PuScO₄ [No. 166] was studied in r2SCAN+U, where its average QTAIM atomic volume of Sc equals 8.6 Å^3, its average QTAIM atomic volume of Pu equals 13.8 Å^3 and its average QTAIM atomic volume of O equals 11.9 Å^3. Within r2SCAN meta-GGA, Ni6ZnP [R-3m] is found to have an average QTAIM atomic volume of Ni of 10.5 Å^3, an average QTAIM atomic volume of Zn of 10.7 Å^3 and an average QTAIM atomic volume of P of 12.4 Å^3. Within r2SCAN+rVV10, CrFr₄S₄ [No. 137] is found to have an average QTAIM atomic volume of Fr of 44.2 Å^3, an average QTAIM atomic volume of Cr of 10.2 Å^3 and an average QTAIM atomic volume of S of 36.9 Å^3. Within r2SCAN meta-GGA, Ga₃Pd₄MgY₂ [No. 115] is found to have an average QTAIM atomic volume of Y of 16.2 Å^3, an average QTAIM atomic volume of Mg of 6.0 Å^3, an average QTAIM atomic volume of Pd of 23.7 Å^3 and an average QTAIM atomic volume of Ga of 17.5 Å^3. Within r2SCAN+rVV10, AgTeSeBr [No. 14] is found to have an average QTAIM atomic volume of Ag of 21.8 Å^3, an average QTAIM atomic volume of Te of 30.0 Å^3, an average QTAIM atomic volume of Se of 29.2 Å^3 and an average QTAIM atomic volume of Br of 33.3 Å^3. Within r2SCAN meta-GGA, LaTeF [No. 187] is found to have an average QTAIM atomic volume of La of 20.6 Å^3, an average QTAIM atomic volume of Te of 39.8 Å^3 and an average QTAIM atomic volume of F of 12.7 Å^3. AgIrS2 [R-3m] was studied in r2SCAN meta-GGA, where its average QTAIM atomic volume of Ag equals 25.3 Å^3, its average QTAIM atomic volume of Ir equals 15.7 Å^3 and its average QTAIM atomic volume of S equals 18.7 Å^3. Within r2SCAN meta-GGA, Ga₄Ir₂Ru [No. 139] is found to have an average QTAIM atomic volume of Ru of 17.7 Å^3, an average QTAIM atomic volume of Ir of 19.7 Å^3 and an average QTAIM atomic volume of Ga of 12.1 Å^3.